First-principles data

Within HSE06, MgMn6Se5Te2 (space group R3m) (remark: not the ground state) is found to have a largest local magnetic moment (spin contribution) of 4.644 μ_B.

NbVF6 (space group I4/mmm) (uniaxial strain ε = +1% along [110]) was studied in rMS-RPBEl, where its largest local magnetic moment (spin contribution) equals 2.459 μ_B.

Within HSE06, Cd4MnSe2Te3 (space group Imm2) (remark: not the ground state) is found to have a largest local magnetic moment (spin contribution) of 4.655 μ_B.

NaLi2MoF6 (space group R-3) (under uniaxial strain of +3% in the [0001] direction, other dimensions fixed) was studied in HSE06, where its largest local magnetic moment (spin contribution) equals 2.021 μ_B, its strain energy per atom equals 3.251 meV per atom and its longitudinal stress in uniaxial tension (+) or compression (−) equals 2.729 GPa.